HSE06@PBE run on ordered Al₀.₅In₀.₂₅Ga₀.₂₅Te₀.₂₅Se₀.₇₅ [No. 8], freestanding sheet, layer count 1 finished: calculated band gap = 2.5 eV
PBE+rVV10L run on ordered InP₀.₇₅As₀.₂₅ [No. 1], Pb-on-In substitution (site 1 of 4), 1/16 substitution (remark: doubtful) finished: net spin moment of the cell = 0.297 μB, largest spin moment on one atom = 0.026 μB
PBE run on N₂TaZr [No. 164], (101̄0) surface, 10.4 Å thick finished: work function = 4.0 eV
PBE+D3 run on 4H-SnS2 [P63mc], sheet, 2 layers finished: electron affinity = 5.3 eV [lab value: SnS2 (P-3m1): electron affinity 4.24 eV]
LAK run on Al₆As₄BiSb [No. 21] (remark: doubtful: it includes the strain energy of another functional's geometry) finished: energy of formation = -0.4 eV per atom
PBEsol run on GeLaO₈SiTa [No. 119] finished: energy of mixing from LaSi2TaO8 and LaGe2TaO8 in the I-4m2 structure = 11.10 meV/atom
r²SCAN run on WMo2 [I4/mmm], (110) surface, 11.1 Å film finished: density of states within about 0.2 eV of the Fermi level = 0.682 states/eV per atom
HSE06@PBE run on AsGa₃P₂ [No. 44], (100) surface, 7.8 Å thick finished: electron affinity = 3.8 eV
PBE run on Al₃Ga₂InSb₆ [No. 5], (100) surface, 13.3 Å thick finished: electron affinity = 4.0 eV
r²SCAN run on fcc Ir [No. 225], neutral native Ir interstitial, supercell of 27 atoms finished: density of states within about 0.4 eV of the Fermi level = 0.896 states/eV per atom
PBE+D3(BJ) run on InGaSe2 [P-3m1] finished: hole mass (harmonic mean over directions) = 0.138 m_e, shear modulus (Hill average) = 16.01 GPa, Young's modulus (Hill average) = 40.36 GPa, elastic constant C11 = 73.91 GPa, elastic constant C12 = 22.39 GPa
PBE run on Ag9InSnSb [P4mm], neutral B interstitial, 24-atom cell finished: density of states within about 0.4 eV of the Fermi level = 0.290 states/eV per atom